an O vacancy near the a-Al2O3/monolayer-WSe2 interface (z = 2.5 Å into a-Al2O3 (z = 0 at interface 2), bonding neighbors: 3 Al) was studied in HSE06+D3(BJ) (remark: one site in one model; not converged with the cell's size; a lower structure may be missing; this method missed its lab check), where its trap energy above the valence band of 1L WSe2, +2/0 transition equals 0.46 eV, its trap depth ε(+2/0) below the monolayer WSe2 CBM equals 1.29 eV, its (+2/0) charge transition level above the a-Al2O3 VBM equals 2.71 eV and its energy from the +2/0 transition level up to the amorphous Al2O3 CBM equals 2.73 eV.

Within HSE06+D3(BJ), interstitial H near the h-BN/monolayer WSe2 interface (3.3 Å into the h-BN from interface 2, bonded to 1 N at charge +1, bonded to 2 B at charge -1) (remark: one site in one model; includes a wider rearrangement of the stack; not converged with the cell's size; this method missed its lab check) is found to have a trap energy above the valence band of 1L WSe2, +1/-1 transition of 1.41 eV, a trap depth ε(+1/-1) below the monolayer WSe2 CBM of 0.34 eV, a transition level above valence band of h-BN (+1/-1) of 2.92 eV and a transition level below conduction band of h-BN (+1/-1) of 2.61 eV.